orthorhombic BiScS3 (Pnma); rev-vdW-DF2; theoretical density: 5.22 g/cm³; E_hull (compound itself excluded from the hull): 19 meV per atom
rhombohedral NiGeO3 (R-3); Boltzmann equation in the hybrid HSE06; relative coherence contribution to the lattice thermal conductivity at 300 K (BTE, HSE06): 1.86 %; mean frequency-normalised phonon linewidth at 300 K from HSE06 Boltzmann transport: 1.30 %
orthorhombic Ca3Hg (Pnma); r2SCAN; shear modulus: 11 GPa; elastic modulus: 28 GPa
cubic K2LiGaF6 (Fm-3m), temperature: 300; r2SCAN; lattice thermal conductivity along the c axis at 300 K (BTE, r2SCAN): 2.35 W/m-K
CaAg (Cmcm); Meep, on r2SCAN; WGP extinction ratio at λ = 365 nm: 7.8 dB; transmittance of the wire-grid polarizer at 365 nm: 50 %
LiNbO3-type MgTiO3 (R3c); HSE06; calculated lowest direct bandgap: 5.31 eV; vs experiment: MgTiO3 (geikielite, R-3): band gap 3.7 eV
orthorhombic Th3In2C (Cmmm); r2SCAN; compression modulus: 77 GPa
orthorhombic Y5Si2Sb2 (Cmce); r2SCAN; Fermi velocity (RMS average): 2.33 10⁵ m/s; ωp (E ∥ a): 1.43 eV; plasma energy along the b direction: 2.20 eV; plasma frequency ωp along c: 2.09 eV
LaAgZnAs2 (P3m1); r2SCAN+rVV10; theoretical density: 6.82 g/cm³; E_hull (compound itself excluded from the hull): 29 meV per atom; cohesive energy: 3.85 eV per atom
orthorhombic MnCoB3 (Cmcm); phonons alone in PBEsol, with the spins held in order, at 300 K; mean free path of conduction electrons at 300 K limited by lattice vibrations alone: 3.0 nm; resistivity due to electron-phonon scattering at 300 K: 63.23 micro-ohm cm
Tm5Ti3N8 (R-3m); phonons alone in r2SCAN, at 300 K; r2SCAN electron mean free path at 300 K, including any spin-orbit correction: 5.0 nm; resistivity due to electron-phonon scattering at 300 K: 28.12 micro-ohm cm
CsSb2S4 (P-1); r2SCAN+rVV10; r2SCAN-BTE phonon thermal conductivity at 300 K, maximised over all directions: 1.38 W/m-K